Crystal; Space group; System; Method; Remark; Result
Rh2Zr; -; (100) thin film, about 11 Å thick; HSE06; doubtful: this k-mesh is coarse for a metal; electron work function 3.78 eV
tetragonal ordered In0.2Al0.8Sb; I-4; (100) surface plane, 9.8 Å film; PBEsol; -; valence band maximum below the vacuum level 4.73 eV
orthorhombic ScGeTe4; Cmc2_1; 2D sheet, 1 layer; SOGGA; -; electron work function 4.87 eV
hexagonal Mo2TaCN2; P-6m2; Vac_{Mo}^0 defect, 24-atom cell, from the pure elements; PBEsol; -; ΔEf 3.71 eV
orthorhombic ordered W0.75Mo0.25N; Pmn2_1; B_{i}^0 defect, 32-atom cell, from the pure elements; PBEsol; -; ΔEf 2.41 eV
Hf2Pd2Au; Cmcm; (110) surface, 9.3 Å film; r2SCAN; -; electronic density of states near the Fermi level (within about 0.2 eV) 0.565 states/eV per atom
TiVC; I41md; (110) surface, 8.5 Å film; r2SCAN; -; electronic density of states near the Fermi level (within about 0.2 eV) 0.749 states/eV per atom
orthorhombic FeF2; Pbcn; (001) surface plane, 9.8 Å film; PBEsol; not the ground state; calculated energy band gap 0.37 eV